Computed values

We ran r2SCAN meta-GGA on B4BaRh6 (P6/mmm, no. 191) and found that its bare conduction-electron plasma energy Ep is 4.37 eV, its minimum Drude plasma frequency over polarization directions is 3.49 eV, its lowest bulk plasmon energy is 15.03 eV, its negative of the ratio of the real to the imaginary part of the permittivity at 633 nm is 0.11, its solar-weighted absorptance of an optically thick sample is 47 % and its luminous transmittance T_lum for a 10 nm thin film is 32 %. We ran HSE06 hybrid DFT on Ca2IrO4 (Pbca, no. 61) and found that its maximum absolute site-projected moment within Ir spheres is 0.46 μB and its maximum absolute site-projected moment within O spheres is 0.11 μB. When Cr5O16P4 (P-1, no. 2) is calculated with r²SCAN+U, the hole effective mass at 7° from the normal to the bc plane is 43 m₀. When RhS6V3 (P-1, no. 2) is calculated with r2SCAN meta-GGA, the Rh 4d partial density of states at the Fermi level per eV per Rh atom is 0.044, the V 3d partial density of states at the Fermi level per eV per V atom is 0.11 and the S 3p partial density of states at the Fermi level per eV per S atom is 0.030. We ran r2SCAN meta-GGA on AcNO4 (Pmmn, no. 59) and found that its calculated minimum vertical band gap in the presence of SOC is 2.86 eV. When CaCl6CrTl (P-31c, no. 163) is calculated with r²SCAN+U+rVV10, the basal-plane hole effective mass is 0.80 m₀ and the hole effective mass along [001] is 0.65 m₀. We ran r2SCAN meta-GGA on Ca3MgPt8 (R3m, no. 160) and found that its incompressibility is 154 GPa. When Ir2ScZr3 (Pmc21, no. 26) is calculated with r2SCAN meta-GGA, the Im ε_inter at ħω = 3 eV is 15 and the Im ε_inter at ħω = 5 eV is 13. We ran r2SCAN meta-GGA on Ir5Pd (Cmmm, no. 65) and found that its Im ε_inter at ħω = 3 eV is 17 and its Im ε_inter at ħω = 5 eV is 5.2. When MnRb2S2Se (C2/m, no. 12) is calculated with HSE06 hybrid DFT, the calculated bandgap is 1.05 eV. We ran HSE06 hybrid DFT on CaIn4SnS8 (R3m) and found that its calculated bandgap is 0.00 eV. We ran r2SCAN meta-GGA on Sn2AsP (Amm2) and found that its Sn 5s PDOS per atom integrated over occupied states is 1.5, its band center ε_5s − EF of occupied Sn states is -7.02 eV, its Sn 5p PDOS per atom integrated over occupied states is 2.1, its As 4s PDOS per atom integrated over occupied states is 1.6, its band center ε_4s − EF of occupied As states is -11.13 eV and its As 4p PDOS per atom integrated over occupied states is 3.6. When Ni2PtSi (P4/mmm, no. 123) is calculated with r2SCAN meta-GGA, the resistivity–mean free path product along the worst axis is 23.4 ×10⁻¹⁶ Ω m². We ran r2SCAN meta-GGA on Ge4La2Rh3Ti (P-4m2, no. 115) and found that its E_f is -0.87 eV/atom. We ran r2SCAN meta-GGA on ScGa2 (Cmmm) and found that its ħω_p is 4.84 eV, its rms electron group velocity at EF is 6.30 ×10⁵ m/s, its figure of merit ρ0λ is 14.3 ×10⁻¹⁶ Ω m², its minimum unscreened plasma frequency is 4.34 eV, its maximum Drude plasma frequency is 5.65 eV and its ρ × λ (best axis) is 10.9 ×10⁻¹⁶ Ω m². When CeOPRu (P4/nmm, no. 129) is calculated with r2SCAN meta-GGA, the oxygen electric field gradient (Vzz) is 0.24 ×10²¹ V/m², the EFG asymmetry parameter η at the O site is 0.00, the absolute value of eQV_zz/h at the oxygen nucleus is 0.149 MHz and the maximum oxygen nuclear quadrupole resonance (NQR) frequency is 0.045 MHz.